Relaxed structures from a DFT study of Si on Al's site at the Sb core of the 30° Shockley partial in AlSb (F-43m)

They can include metastable forms and reference structures, such as a clean host or a free molecule. Learned potentials proposed many of the starting structures, and made any amorphous part.

The defect in the dipole's cell (Al287Sb288Si, charge -1), relaxed in r2SCAN:
576
Lattice="23.3494 -21.4254 1.0394 22.1577 21.4254 -0.9375 0 0 17.4789" pbc="T T T"
Sb 13.619 10.243 -0.396
Al 16.16 11.126 -0.259
Al 31.305 11.166 -0.33
Sb 18.734 6.676 -0.208
Sb 26.319 6.671 -0.175
Al 21.263 7.559 -0.172
Al 28.833 7.564 -0.235
Sb 21.239 10.236 -0.186
Sb 28.803 10.238 -0.239
Al 23.765 11.127 -0.181
Sb 16.188 13.808 -0.229
Al 18.727 14.693 -0.15
Al 26.296 14.703 -0.177
Sb 23.879 3.103 -0.089
Al 18.796 4 -0.136
Al 26.392 3.997 -0.115
Sb 23.774 13.805 -0.141
Sb 18.793 17.369 -0.056
Sb 26.338 17.383 -0.089
Al 16.448 0.438 0.043
Al 24.007 0.43 0.043
Al 21.332 18.276 -0.027
Sb 13.953 -0.465 0.129
Al 14.103 -3.133 0.281
Al 29.275 -3.124 0.256
Sb 31.918 -7.574 0.426
Sb 34.468 -3.918 0.42
Al 11.657 -6.711 0.475
Al 34.449 -6.623 0.528
Sb 11.621 -4.052 0.458
Sb 9.145 -7.602 0.641
Al 6.701 -3.134 0.802
Al 37.028 -3.071 0.916
Sb 6.805 -0.413 0.991
Al 4.306 0.483 1.057
Sb 44.881 -0.468 1.189
Al 42.388 0.443 1.246
Sb 4.606 3.143 1.32
Sb 37.195 -0.411 1.372
Al 7.185 3.961 1.367
Sb 7.255 6.649 1.508
Al 37.581 4.077 1.62
Sb 37.625 6.739 1.658
Al 9.802 7.522 1.7
Sb 12.44 3.047 1.835
Sb 35.074 3.257 1.812
Al 32.592 7.631 1.806
Sb 32.572 10.293 1.831
Al 12.348 11.158 1.765
Sb 10.236 -0.592 1.945
Sb 14.912 6.667 1.871
Sb 30.101 6.683 1.941
Sb 17.435 10.238 1.939
Al 14.961 3.986 1.959
Al 30.164 4.005 2.006
Sb 22.532 6.667 2.02
Al 17.448 7.558 1.963
Al 25.053 7.555 2.01
Sb 25.021 10.229 2
Al 19.969 11.124 1.997
Al 27.539 11.119 1.956
Sb 19.987 13.802 2.036
Sb 27.53 13.79 1.994
Sb 32.745 -0.459 2.121
Sb 20.078 3.108 2.069
Sb 27.66 3.105 2.072
Al 22.6 3.992 2.083
Al 22.517 14.696 2.054
Sb 22.572 17.372 2.148
Al 25.1 18.278 2.12
Sb 25.31 -0.465 2.221
Al 20.212 0.437 2.231
Al 27.819 0.432 2.183
Sb 17.697 -0.451 2.263
Al 12.651 0.401 2.313
Sb 20.4 -18.302 2.401
Al 22.92 -17.395 2.365
Sb 22.995 -14.72 2.446
Sb 22.935 -4.02 2.375
Al 17.859 -3.122 2.393
Al 25.456 -3.136 2.382
Al 17.977 -13.806 2.507
Al 25.523 -13.827 2.458
Sb 25.552 -11.151 2.487
Sb 17.982 -11.136 2.532
Al 20.499 -10.251 2.485
Al 28.089 -10.276 2.536
Sb 20.476 -7.579 2.464
Sb 28.081 -7.596 2.503
Al 15.413 -6.688 2.538
Al 22.996 -6.693 2.45
Sb 15.355 -4.017 2.476
Sb 30.57 -4.02 2.483
Al 33.095 -3.083 2.535
Al 30.612 -6.699 2.585
Al 35.056 0.718 2.621
Sb 33.172 -11.201 2.695
Al 12.929 -10.242 2.656
Sb 12.899 -7.57 2.668
Sb 35.72 -7.567 2.746
Al 10.378 -3.135 2.667
Al 7.886 -6.753 2.851
Sb 7.912 -4.095 2.932
Al 38.268 -6.709 2.985
Sb 38.327 -4.029 3.076
Si 8.181 0.396 3.136
Al 40.89 -3.15 3.177
Sb 3.097 -0.463 3.236
Al 0.599 0.453 3.305
Sb 41.146 -0.481 3.411
Al 38.651 0.393 3.512
Sb 8.463 3.012 3.568
Sb 38.804 3.094 3.753
Sb 11.059 6.574 3.924
Al 36.366 7.627 3.854
Al 11.083 3.856 3.954
Al 33.872 4.183 4.006
Sb 33.832 6.823 3.997
Al 13.602 7.524 4.032
Sb 13.61 10.226 3.976
Al 31.316 11.145 4.042
Al 28.838 7.569 4.131
Sb 28.804 10.241 4.131
Al 16.151 11.122 4.113
Sb 16.176 13.809 4.144
Sb 16.261 3.101 4.18
Sb 31.431 3.106 4.177
Al 18.793 3.992 4.237
Sb 18.729 6.669 4.162
Sb 26.325 6.669 4.191
Al 21.259 7.555 4.198
Sb 21.238 10.232 4.183
Al 23.764 11.124 4.189
Sb 23.774 13.802 4.229
Al 18.718 14.691 4.224
Al 26.297 14.698 4.197
Al 31.526 0.409 4.33
Sb 23.88 3.102 4.275
Al 26.391 3.994 4.25
Sb 18.778 17.369 4.325
Sb 26.345 17.38 4.283
Al 21.317 18.275 4.346
Sb 21.527 -0.458 4.404
Sb 29.028 -0.467 4.411
Al 16.403 0.433 4.439
Al 24.035 0.43 4.391
Sb 24.168 -18.294 4.543
Al 21.657 -3.129 4.546
Al 19.147 -17.404 4.602
Al 26.705 -17.387 4.556
Sb 26.785 -14.713 4.646
Al 21.736 -13.828 4.639
Sb 24.267 -7.587 4.643
Al 19.207 -6.691 4.646
Sb 19.146 -4.019 4.572
Sb 26.739 -4.034 4.589
Al 29.262 -3.13 4.632
Sb 13.882 -0.473 4.557
Sb 19.218 -14.725 4.674
Al 29.332 -13.849 4.714
Sb 21.757 -11.151 4.666
Sb 29.368 -11.162 4.735
Al 24.281 -10.262 4.668
Al 16.721 -10.249 4.723
Sb 16.695 -7.581 4.705
Al 26.796 -6.709 4.674
Al 14.094 -3.14 4.672
Sb 14.209 -11.139 4.808
Sb 31.921 -7.571 4.795
Sb 34.485 -3.916 4.784
Al 31.907 -10.268 4.853
Al 11.634 -6.679 4.87
Al 34.455 -6.623 4.894
Sb 11.587 -3.994 4.889
Sb 9.14 -7.615 5.021
Al 6.719 -3.17 5.141
Al 35.112 0.718 5.236
Al 37.066 -3.105 5.264
Sb 6.945 -0.465 5.301
Al 4.412 0.461 5.396
Sb 44.831 -0.466 5.569
Al 42.33 0.444 5.645
Sb 37.422 -0.478 5.721
Sb 4.622 3.127 5.695
Al 7.186 3.964 5.779
Sb 7.255 6.654 5.859
Al 37.606 4.081 5.952
Sb 37.631 6.741 6.013
Sb 35.116 3.235 6.135
Al 9.8 7.527 6.073
Al 12.347 11.16 6.134
Sb 12.403 3.02 6.231
Sb 14.9 6.648 6.246
Al 32.585 7.632 6.211
Sb 32.571 10.289 6.219
Al 14.948 3.962 6.333
Al 30.153 4.007 6.343
Sb 30.094 6.683 6.31
Al 17.44 7.547 6.331
Sb 17.43 10.228 6.306
Al 27.538 11.113 6.328
Sb 20.09 3.108 6.436
Sb 27.651 3.103 6.441
Sb 22.536 6.667 6.387
Al 25.056 7.554 6.376
Sb 25.02 10.227 6.37
Al 19.966 11.117 6.364
Sb 19.986 13.794 6.402
Sb 27.526 13.784 6.371
Al 22.515 14.692 6.422
Sb 32.961 -0.397 6.475
Al 22.61 3.993 6.451
Sb 22.573 17.369 6.51
Al 25.099 18.279 6.489
Sb 17.769 -0.463 6.586
Sb 25.28 -0.47 6.602
Al 20.265 0.438 6.573
Al 27.777 0.43 6.579
Al 22.912 -17.396 6.74
Sb 22.932 -4.023 6.744
Sb 20.387 -18.301 6.775
Sb 22.991 -14.719 6.818
Al 25.52 -13.823 6.832
Sb 20.475 -7.58 6.832
Al 22.994 -6.695 6.82
Sb 15.386 -4.044 6.831
Sb 30.594 -3.998 6.847
Al 17.884 -3.134 6.753
Al 25.452 -3.14 6.752
Al 12.665 0.393 6.804
Al 17.982 -13.805 6.871
Sb 17.983 -11.136 6.898
Sb 25.553 -11.146 6.857
Al 20.499 -10.252 6.854
Al 28.091 -10.27 6.91
Sb 28.089 -7.587 6.874
Al 15.432 -6.714 6.898
Al 33.125 -3.047 6.892
Al 12.942 -10.29 7.006
Sb 12.93 -7.632 6.994
Al 30.623 -6.683 6.953
Sb 33.171 -11.198 7.063
Sb 35.715 -7.565 7.117
Al 7.878 -6.753 7.228
Al 10.392 -3.269 7.197
Sb 7.874 -4.091 7.33
Al 38.261 -6.705 7.365
Sb 38.307 -4.023 7.471
Al 40.866 -3.139 7.556
Sb 3.128 -0.462 7.559
Al 0.628 0.451 7.632
Al 8.046 0.471 7.624
Sb 41.05 -0.461 7.82
Sb 10.403 -0.675 7.883
Al 38.547 0.474 7.964
Sb 8.474 3.104 7.984
Sb 38.784 3.15 8.136
Al 36.371 7.601 8.221
Al 11.073 3.91 8.341
Sb 11.073 6.612 8.298
Sb 13.616 10.24 8.344
Al 33.868 4.055 8.351
Sb 33.856 6.726 8.357
Al 13.611 7.544 8.404
Al 31.301 11.149 8.415
Sb 16.284 3.102 8.546
Sb 31.393 3.129 8.537
Sb 18.736 6.676 8.53
Al 28.832 7.556 8.505
Sb 28.798 10.227 8.503
Al 16.158 11.123 8.481
Sb 16.185 13.805 8.509
Al 31.607 0.466 8.619
Sb 23.882 3.101 8.648
Al 18.807 4.002 8.601
Al 26.393 3.995 8.623
Sb 26.318 6.667 8.563
Al 21.265 7.558 8.566
Sb 21.236 10.233 8.553
Al 23.762 11.121 8.559
Sb 23.763 13.796 8.601
Al 18.724 14.691 8.588
Al 26.284 14.69 8.571
Sb 29.099 -0.458 8.748
Sb 18.788 17.368 8.68
Sb 26.313 17.365 8.66
Al 21.325 18.276 8.709
Sb 21.52 -0.46 8.783
Al 16.579 0.442 8.781
Al 24.022 0.428 8.773
Sb 24.173 -18.297 8.91
Al 26.71 -17.396 8.933
Sb 19.151 -4.025 8.944
Al 21.66 -3.131 8.917
Sb 14.125 -0.502 8.871
Al 19.145 -17.395 8.979
Sb 19.214 -14.717 9.047
Sb 26.788 -14.72 9.012
Al 21.733 -13.824 9.01
Sb 21.757 -11.147 9.037
Al 24.282 -10.258 9.038
Sb 24.269 -7.582 9.013
Al 19.208 -6.697 9.017
Al 26.8 -6.702 9.043
Sb 26.746 -4.025 8.957
Al 14.149 -3.183 9.034
Al 29.274 -3.125 8.995
Al 29.338 -13.865 9.089
Sb 29.369 -11.174 9.104
Al 16.718 -10.264 9.094
Sb 16.697 -7.595 9.078
Sb 14.205 -11.162 9.18
Al 31.905 -10.27 9.223
Sb 31.916 -7.572 9.165
Al 11.696 -6.869 9.231
Sb 11.715 -4.242 9.249
Sb 34.468 -3.916 9.159
Al 34.448 -6.622 9.267
Sb 9.141 -7.622 9.392
Al 6.662 -3.141 9.54
Al 37.029 -3.07 9.654
Sb 6.732 -0.455 9.744
Al 4.275 0.472 9.81
Sb 44.874 -0.468 9.905
Al 42.383 0.445 9.972
Sb 37.197 -0.409 10.111
Sb 4.616 3.133 10.077
Al 7.195 3.977 10.181
Sb 7.25 6.663 10.255
Al 37.58 4.079 10.36
Sb 37.622 6.741 10.4
Al 9.799 7.534 10.452
Al 32.589 7.62 10.547
Al 12.349 11.164 10.504
Sb 12.451 3.056 10.578
Sb 35.073 3.256 10.552
Sb 14.919 6.671 10.611
Sb 32.573 10.279 10.574
Al 14.978 3.99 10.698
Al 30.162 3.999 10.747
Sb 30.098 6.675 10.682
Al 17.454 7.561 10.702
Al 25.057 7.557 10.749
Sb 17.435 10.239 10.678
Sb 25.022 10.229 10.74
Al 19.969 11.124 10.736
Al 27.54 11.118 10.697
Sb 27.534 13.788 10.736
Sb 20.092 3.111 10.807
Sb 27.658 3.102 10.812
Al 22.61 3.997 10.821
Sb 22.537 6.67 10.758
Sb 19.981 13.801 10.775
Al 22.509 14.693 10.795
Sb 10.454 -0.691 10.864
Sb 32.744 -0.458 10.862
Al 27.816 0.429 10.925
Sb 22.555 17.368 10.887
Al 25.077 18.278 10.866
Sb 17.796 -0.462 10.994
Sb 25.306 -0.465 10.964
Al 12.852 0.426 11.008
Al 20.282 0.442 10.966
Sb 20.396 -18.3 11.14
Al 22.917 -17.394 11.107
Sb 22.935 -4.019 11.116
Al 17.899 -3.135 11.129
Al 25.457 -3.137 11.122
Sb 22.993 -14.718 11.185
Al 17.975 -13.807 11.248
Al 25.523 -13.827 11.2
Sb 25.55 -11.15 11.226
Al 20.497 -10.251 11.226
Sb 20.475 -7.579 11.206
Sb 28.079 -7.598 11.244
Al 22.995 -6.692 11.19
Sb 15.407 -4.051 11.217
Sb 30.568 -4.02 11.222
Sb 17.98 -11.137 11.274
Al 28.088 -10.279 11.278
Al 15.44 -6.722 11.275
Al 30.61 -6.698 11.325
Al 33.094 -3.083 11.274
Sb 33.171 -11.192 11.435
Al 12.953 -10.324 11.396
Sb 12.955 -7.678 11.409
Al 10.436 -3.317 11.399
Al 35.057 0.717 11.361
Sb 35.72 -7.563 11.484
Al 7.887 -6.738 11.598
Al 38.269 -6.706 11.724
Sb 7.897 -4.077 11.681
Sb 38.327 -4.026 11.814
Al 40.89 -3.148 11.916
Al 8.177 0.377 11.922
Sb 3.034 -0.464 11.968
Al 0.557 0.456 12.034
Sb 41.152 -0.478 12.147
Al 38.655 0.395 12.25
Sb 8.523 3.036 12.342
Sb 38.802 3.097 12.494
Al 36.37 7.617 12.608
Al 11.098 3.89 12.709
Al 33.871 4.18 12.748
Sb 11.084 6.6 12.66
Sb 33.832 6.82 12.739
Sb 13.618 10.242 12.713
Al 13.615 7.546 12.771
Al 31.312 11.146 12.781
Sb 16.282 3.108 12.917
Sb 31.43 3.104 12.919
Sb 18.738 6.677 12.901
Sb 26.324 6.669 12.932
Al 21.266 7.559 12.937
Al 28.837 7.567 12.872
Sb 21.239 10.234 12.922
Sb 28.803 10.238 12.871
Al 16.157 11.132 12.852
Al 23.764 11.124 12.929
Sb 16.178 13.816 12.884
Al 26.29 14.697 12.934
Sb 23.881 3.103 13.018
Al 18.806 4.002 12.973
Al 26.391 3.994 12.991
Sb 23.77 13.799 12.967
Al 18.719 14.695 12.964
Sb 26.334 17.371 13.016
Al 16.511 0.442 13.146
Al 24.04 0.432 13.142
Al 31.524 0.407 13.072
Sb 18.776 17.372 13.066
Al 21.313 18.278 13.089
Sb 14.037 -0.476 13.236
Sb 21.535 -0.456 13.168
Sb 29.025 -0.467 13.154
Sb 24.162 -18.293 13.284
Al 19.144 -17.402 13.342
Al 26.703 -17.39 13.304
Sb 19.156 -4.019 13.326
Sb 26.737 -4.033 13.331
Al 21.664 -3.127 13.293
Sb 19.216 -14.723 13.417
Sb 26.785 -14.714 13.386
Al 21.735 -13.827 13.379
Sb 21.754 -11.149 13.408
Al 24.279 -10.261 13.408
Sb 24.264 -7.585 13.385
Al 19.212 -6.691 13.393
Al 26.795 -6.709 13.415
Al 14.126 -3.153 13.383
Al 29.261 -3.13 13.373
Al 29.334 -13.851 13.47
Sb 29.368 -11.164 13.479
Al 16.723 -10.253 13.471
Sb 16.701 -7.585 13.461
Sb 31.921 -7.568 13.534
Sb 34.486 -3.914 13.524
Sb 14.215 -11.154 13.577
Al 31.907 -10.265 13.595
Al 11.679 -6.782 13.582
Al 34.455 -6.621 13.634
Sb 11.668 -4.136 13.589
Sb 9.148 -7.616 13.759
Al 6.686 -3.122 13.899
Al 37.068 -3.104 14.004
Al 35.116 0.717 13.977
Sb 6.801 -0.446 14.092
Al 4.329 0.464 14.132
Sb 44.825 -0.465 14.318
Al 42.327 0.443 14.389
Sb 4.63 3.128 14.432
Sb 37.429 -0.477 14.46
Al 7.22 3.943 14.522
Sb 7.261 6.64 14.612
Al 37.607 4.08 14.699
Sb 37.632 6.741 14.769
Al 9.804 7.527 14.81
Sb 10.307 -0.622 14.932
Sb 35.117 3.234 14.876
Al 12.348 11.163 14.873
Sb 12.447 3.04 14.953
Sb 14.918 6.67 14.98
Al 32.585 7.636 14.951
Sb 17.437 10.239 15.045
Sb 32.572 10.293 14.958
Al 14.963 3.987 15.067
Al 30.153 4.008 15.085
Sb 22.537 6.67 15.129
Sb 30.094 6.685 15.051
Al 17.451 7.56 15.07
Al 25.058 7.558 15.117
Sb 25.025 10.232 15.109
Al 19.971 11.123 15.105
Al 27.543 11.125 15.066
Sb 19.989 13.8 15.142
Sb 27.538 13.797 15.103
Sb 32.964 -0.397 15.215
Sb 20.088 3.112 15.179
Sb 27.65 3.105 15.182
Al 22.608 3.996 15.193
Al 22.517 14.695 15.161
Al 25.1 18.281 15.222
Al 20.251 0.441 15.335
Al 27.776 0.431 15.325
Sb 22.574 17.371 15.251
Sb 17.749 -0.452 15.362
Sb 25.278 -0.469 15.354
Al 12.679 0.379 15.375
Sb 20.383 -18.302 15.514
Al 22.906 -17.394 15.478
Sb 22.93 -4.021 15.493
Al 17.878 -3.124 15.498
Al 25.45 -3.139 15.497
Sb 22.991 -14.718 15.557
Al 17.982 -13.803 15.616
Al 25.519 -13.821 15.569
Sb 17.982 -11.134 15.648
Sb 25.553 -11.144 15.596
Al 20.498 -10.249 15.598
Sb 20.473 -7.577 15.582
Sb 28.09 -7.586 15.614
Al 15.426 -6.696 15.644
Al 22.993 -6.694 15.564
Sb 15.379 -4.025 15.581
Sb 30.595 -3.998 15.587
Al 33.126 -3.048 15.632
Al 28.091 -10.269 15.651
Al 30.624 -6.682 15.693
Al 10.4 -3.129 15.74
Sb 33.173 -11.197 15.802
Al 12.941 -10.276 15.769
Sb 12.927 -7.617 15.772
Sb 35.716 -7.563 15.857
Al 7.887 -6.715 15.962
Sb 7.908 -4.052 16.048
Al 38.262 -6.703 16.106
Sb 38.308 -4.021 16.213
Al 40.868 -3.139 16.299
Sb 3.106 -0.461 16.319
Al 8.283 0.369 16.308
Al 0.615 0.452 16.392
Sb 41.055 -0.462 16.568
Al 38.551 0.47 16.708
Sb 8.521 3.042 16.715
Sb 38.786 3.145 16.879
Sb 11.085 6.607 17.028
Al 36.367 7.617 16.972
Al 11.087 3.902 17.062
Al 33.87 4.059 17.091
Sb 33.857 6.731 17.097
Al 13.616 7.547 17.138
Sb 16.271 3.107 17.286
Sb 31.395 3.132 17.277
Al 31.61 0.468 17.358
Sb 21.498 -0.457 17.543
Sb 29.103 -0.457 17.488
Sb 24.17 -18.295 17.645
Al 26.705 -17.388 17.649
Al 19.146 -17.397 17.72
Sb 26.788 -14.714 17.75
Sb 19.135 -4.015 17.696
Sb 26.748 -4.024 17.697
Al 21.648 -3.128 17.664
Sb 19.216 -14.719 17.788
Al 29.341 -13.864 17.824
Al 21.735 -13.824 17.75
Sb 29.37 -11.174 17.845
Sb 21.759 -11.148 17.778
Al 24.283 -10.258 17.778
Al 16.712 -10.249 17.84
Sb 16.684 -7.577 17.829
Sb 24.271 -7.583 17.753
Al 19.198 -6.688 17.763
Al 26.801 -6.701 17.782
Sb 14.198 -11.14 17.944
Al 31.907 -10.272 17.962
